First-principles data

We ran HSE06 on SrCaCu2P2 [P63/mmc] and found that its magnetic moment is 0.00 μ_B/atom. We ran r²SCAN+rVV10 on 1H-AlCaSi and found that its magnetic moment is 0.00 μ_B/atom. We ran r²SCAN on Al2MgGe2 [P-3m1, no. 164] and found that its magnetic moment is 0.00 μ_B/atom. When AuCa2NaO4 [P4/m, no. 83] is calculated with r²SCAN, the magnetic moment is 0.00 μ_B/atom. When V2MgO5 [Cmcm, no. 63] is calculated with r²SCAN, the magnetic moment is 0.00 μ_B/atom. We ran r²SCAN on TaCr2InO8 [Imm2, no. 44] and found that its magnetic moment is 0.33 μ_B/atom. When CoLi2O2 [P-3m1, no. 164] is calculated with r²SCAN, the magnetic moment is 0.00 μ_B/atom. We ran r²SCAN+rVV10 on monoclinic lithium carbonate and found that its magnetic moment is 0.00 μ_B/atom. When NiTiAs [Pnma, no. 62] is calculated with r²SCAN+rVV10, the magnetic moment is 0.00 μ_B/atom. We ran r²SCAN on YLaP2 [R-3m, no. 166] and found that its magnetic moment is 0.00 μ_B/atom. When As4S7 [Cm, no. 8] is calculated with r²SCAN+D4, the magnetic moment is 0.00 μ_B/atom. When Zr2LaNaO6 [R3, no. 146] is calculated with r²SCAN+rVV10, the magnetic moment is 0.00 μ_B/atom. When PbRhLa [P-62m, no. 189] is calculated with r²SCAN, the magnetic moment is 0.00 μ_B/atom. When YLi2BS4 [I-42m, no. 121] is calculated with r²SCAN, the magnetic moment is 0.00 μ_B/atom. When ZnTi6Ge [P-6m2, no. 187] is calculated with r²SCAN (remark: the magnetic order is undecided), the magnetic moment is 0.01 μ_B/atom. When CoVTaB5 [R-3m, no. 166] is calculated with r²SCAN, the magnetic moment is 0.00 μ_B/atom.